Simulation summary

## Cu₇Ge (space group #225)
GFN1-xTB (tight binding) results
remark: without LO-TO splitting
highest optical phonon frequency at Γ: 147 cm-1

## Ta₂Ti₃Ge (space group #166)
MACE-MPA-0 (machine-learned potential) results
remark: without LO-TO splitting
highest optical phonon frequency at Γ: 289 cm-1

## BaAg₂SiSeS₃ (space group #8)
HSE06 results
E_form: -1.01 eV atom⁻¹

## Mg2Cd3S3Te2 (space group R3m), -0.8% uniaxial strain along [11-20]
r²SCAN results
volume per atom: 28.1 A^3/atom

## Si5C (space group P-6m2), -3% uniaxial strain along [1-100], other dimensions held
WC results
average DOS within approximately ±0.4 eV of the Fermi level: 0.139 states/eV per atom

## ordered Na₀.₂₅Li₀.₇₅Cl (space group #44)
r²SCAN results
conduction-band effective mass: 0.51 m₀

## InGaAlAs₃ (space group #8)
PBEsol results
volume per atom: 24.4 A^3/atom

## Ti₅Ga (space group #65)
WC results
average DOS within approximately ±0.2 eV of the Fermi level: 1.300 states/eV per atom

## Nb₃W₂Mo (space group #10), +1.5% uniaxial strain parallel to [001]
PBEsol results
wavenumber of the lowest-lying optical phonon at the Brillouin zone centre (negative if imaginary): 106.2 cm-1

## SrLaBiS (space group R3m)
SevenNet-0 (machine-learned potential) results
volume per atom: 32.7 A^3/atom

## AuSn₂ (space group #166)
MS2 results
calculated bandgap: 0.00 eV
measured: AuSn2 (Pbca): band gap = 0 eV (a metal, no gap)

## TiFe₂Sn (space group #225), using the TiRu₂Sn cell parameters
LDA results
remark: doubtful
wavenumber of the lowest-lying optical phonon at the Brillouin zone centre (negative if imaginary): 172.8 cm-1

## Sc3InY2N6 (space group Pmmm)
WC results
calculated bandgap: 0.42 eV

## CaGaSiN (space group #129)
HSE06 results
average DOS within approximately ±0.2 eV of the Fermi level: 0.071 states/eV per atom

## TiWGe₂Si₂ (space group #22)
r²SCAN results
volume per atom: 14.6 A^3/atom

## Zr₂Ti₃VO₂ (space group #44), ε = -3.6% along [010], all other strain components zero
MGGAC results
average DOS within approximately ±0.2 eV of the Fermi level: 0.544 states/eV per atom